First-principles data

Compound & Space group & Case & Theory & Remark & Result \\
\hline
GeS2 & I-42d & start: r²SCAN & derived from DFT (r2SCAN) & - & band gap of the r2SCAN run from which G0W0 starts 3.01 eV \\
TaMoC2 & R-3m & - & r²SCAN & - & net magnetic moment 0.00 μB per atom \\
HfTiSe3 & Pnma & - & r2SCAN+rVV10 & - & net magnetic moment 0.00 μB per atom \\
Lu3RhO6 & R-3 & point defect Ca_{Lu} & r2SCAN+rVV10, against HSE06's band edges & - & defect's acceptor level, above the valence-band top 0.93 eV; defect's deepest level, from the nearer band edge 0.93 eV \\
Y2Fe4AlSi3 & Amm2 & - & r²SCAN & - & bulk modulus 109 GPa \\
C12N & R-3 & - & r2SCAN+rVV10 & - & density 2.36 g/cm³; energy above competing phases 67 meV/atom; cohesive energy 7.42 eV/atom \\
(NH4)2Rb3Al4TaF22 & P1 & - & HSE06 & - & formation energy -2.75 eV per atom \\
Cr2SnTe5 & P2_1/m & - & r2SCAN+rVV10 & - & largest atomic moment 3.10 μB; magnetisation 0.00 T; size of the spin polarisation at Fermi level 0.00 %; lead of parallel spins over the best other order -17 meV per magnetic atom \\
Sc2SiTe5 & P1 & - & r2SCAN+rVV10 & - & density 5.07 g/cm³; energy above competing phases 30 meV/atom; cohesive energy 4.14 eV/atom; states at Fermi level 0.07 per eV per atom \\
SrSc2SiO6 & P2_1/c & - & r²SCAN & - & formation energy -3.47 eV per atom \\
Mn3FePt2 & Cmmm & - & r²SCAN & - & shear modulus 84 GPa; Young's modulus 212 GPa \\
GaSi2 & P-1 & - & r²SCAN & - & formation energy 0.03 eV per atom \\
Ti3Mn3N & Fd-3m & double counting: fixed, bands: pbesol, kelvin: 600 & PBEsol+DMFT at 600 K with a fixed double counting, paramagnetic & - & paramagnet's gap by DMFT 0.0 eV; mass enhancement by DMFT 1.90; electronic heat capacity coefficient γ by DMFT, per formula unit 18.6 mJ/(mol K²); paramagnet's largest lasting local moment along one axis by DMFT 1.03 μB; largest instantaneous local moment along one axis by DMFT 2.36 μB \\
Ni2WO5 & P-1 & - & r2SCAN+U & - & formation energy -1.74 eV per atom \\
Ca3InSbTe3 & Pm-3m & - & r2SCAN+rVV10 & - & bulk modulus 43 GPa \\
Mn2BN & P-6m2 & double counting: fixed, bands: pbesol, kelvin: 600 & PBEsol+DMFT at 600 K with a fixed double counting, paramagnetic & - & paramagnet's gap by DMFT 0.0 eV; mass enhancement by DMFT 1.33; electronic heat capacity coefficient γ by DMFT, per formula unit 7.2 mJ/(mol K²); lasting local moment by DMFT 0.23 μB; largest instantaneous local moment along one axis by DMFT 1.87 μB \\
(H3O)Fe2O(AsF6)4F & Pmn2_1 & - & r2SCAN+U+rVV10 & - & formation energy -2.16 eV per atom \\
NbGe3 & Cmcm & - & r²SCAN & - & net magnetic moment 0.00 μB per atom \\
TaNi3CuZn2Ga & P4/nmm & - & r²SCAN & - & formation energy -0.27 eV per atom \\
NaInSnO4 & P4122 & (001) surface & r²SCAN & - & surface energy 1.01 J/m² \\
LuNi7O8 & I4/mmm & - & r2SCAN+U & - & formation energy -1.46 eV per atom \\
GaReI6 & P-1 & - & r2SCAN+rVV10 & - & computed band gap 1.12 eV \\
SnIrO4 & P2/m & - & r2SCAN+rVV10 & the magnetic order is undecided & largest atomic moment 0.23 μB; magnetisation 0.00 T; size of the spin polarisation at Fermi level 0.00 %; lead of parallel spins over the best other order -1 meV per magnetic atom \\
Fe4GeO8 & P-6m2 & - & r2SCAN+U & - & formation energy -1.52 eV per atom \\
RaBaCaIrO6 & F-43m & - & r²SCAN & - & density 7.70 g/cm³; cohesive energy 5.32 eV/atom \\
BeB2C2 & Pmmn & - & r²SCAN & - & shear modulus 164 GPa; Young's modulus 386 GPa \\
B2O3 & R3 & - & HSE06 & - & computed least direct gap 8.23 eV \\
Li8FeCo7Ge8 & P-4m2 & - & r²SCAN & - & shear modulus 29 GPa; Young's modulus 73 GPa \\
MnNi4Be2Ga & P4/mmm & - & r²SCAN & - & density 7.62 g/cm³; energy above competing phases 57 meV/atom; cohesive energy 4.40 eV/atom; states at Fermi level 0.26 per eV per atom \\
CrMoO5 & P-1 & - & r2SCAN+U & - & shear modulus 24 GPa; Young's modulus 59 GPa \\
K2Na4PI3 & P-3m1 & - & r²SCAN & - & net magnetic moment 0.00 μB per atom \\
MgCrSi & P4/nmm & - & r²SCAN & - & density 3.48 g/cm³; energy above competing phases 57 meV/atom; cohesive energy 3.43 eV/atom; states at Fermi level 0.45 per eV per atom \\